DFT results

## Sc3ON2 (Immm), (150) surface
r²SCAN results
vacuum work function: 1.87 eV

## Al1 W3 (Pm-3n), (100)-oriented surface
r²SCAN results
vacuum work function: 4.51 eV

## Ga2 Ge5 Ni4 (R-3m), (11-20)-oriented surface, treated as non-magnetic
PBEsol results
vacuum work function: 4.69 eV

## Al1 Ge1 Mg1 (Pnma), (101)-oriented surface
r²SCAN results
vacuum work function: 3.76 eV

## As1 Sn2 Te1 (R-3m), (0001)-oriented surface
r2SCAN+rVV10 results
vacuum work function: 5.18 eV

## Pd2 Zn1 Zr6 (I4/mmm), (109)-oriented surface
r²SCAN results
vacuum work function: 3.94 eV

## CsCo4O8 (P63/mmc), (0001) surface
r²SCAN results
vacuum work function: 3.46 eV

## Au1 N1 Ni3 (Pm-3m), (111)-oriented surface
r²SCAN results
vacuum work function: 5.33 eV